First-principles data

[r²SCAN+rVV10] YbSe4Br6 (space group P-1): avg. Bader vol. (Yb) = 15.2 Å3, avg. Bader vol. (Se) = 23.7 Å3, avg. Bader vol. (Br) = 35.7 Å3
[r²SCAN+U] MnAg3F6 (space group P21/c): avg. Bader vol. (Ag) = 18.0 Å3, avg. Bader vol. (Mn) = 7.5 Å3, avg. Bader vol. (F) = 12.8 Å3
[r²SCAN] Al6Ga2Sc (space group C2/m): avg. Bader vol. (Sc) = 11.5 Å3, avg. Bader vol. (Ga) = 21.0 Å3, avg. Bader vol. (Al) = 16.3 Å3
[r²SCAN] AuCu5Pt6 (space group Immm): avg. Bader vol. (Pt) = 16.8 Å3, avg. Bader vol. (Cu) = 10.1 Å3, avg. Bader vol. (Au) = 16.1 Å3
[r²SCAN+rVV10] PuCu2Ba2Se5 (space group C2/m): avg. Bader vol. (Ba) = 26.4 Å3, avg. Bader vol. (Cu) = 14.3 Å3, avg. Bader vol. (Pu) = 19.9 Å3, avg. Bader vol. (Se) = 31.0 Å3
[r²SCAN] Sc4SnC2Bi (space group P-6m2): avg. Bader vol. (Sc) = 11.0 Å3, avg. Bader vol. (Sn) = 33.4 Å3, avg. Bader vol. (C) = 18.7 Å3, avg. Bader vol. (Bi) = 33.7 Å3
[r²SCAN+U+rVV10] CoRb2Br2F2 (space group C2/m): avg. Bader vol. (Rb) = 26.3 Å3, avg. Bader vol. (Co) = 11.2 Å3, avg. Bader vol. (Br) = 37.1 Å3, avg. Bader vol. (F) = 15.5 Å3
[r²SCAN+rVV10] Ba2Sn3Bi2 (space group C2/m): avg. Bader vol. (Ba) = 29.8 Å3, avg. Bader vol. (Sn) = 34.2 Å3, avg. Bader vol. (Bi) = 39.8 Å3
[r²SCAN] Ca3RhAg (space group Fmmm): avg. Bader vol. (Ca) = 16.3 Å3, avg. Bader vol. (Rh) = 38.5 Å3, avg. Bader vol. (Ag) = 41.8 Å3
[r²SCAN+rVV10] Cs6Si2OS6 (space group P21/c): avg. Bader vol. (Cs) = 37.8 Å3, avg. Bader vol. (Si) = 4.9 Å3, avg. Bader vol. (O) = 16.7 Å3, avg. Bader vol. (S) = 36.9 Å3
[r²SCAN] Rb4Mo5O15(SeO3)2·2H2O (space group C2): avg. Bader vol. (Rb) = 27.0 Å3, avg. Bader vol. (Mo) = 9.4 Å3, avg. Bader vol. (H) = 2.1 Å3, avg. Bader vol. (Se) = 14.8 Å3, avg. Bader vol. (O) = 16.7 Å3
[r²SCAN] GaCu4Pt5 (space group P4/mmm): avg. Bader vol. (Pt) = 17.2 Å3, avg. Bader vol. (Cu) = 10.1 Å3, avg. Bader vol. (Ga) = 9.8 Å3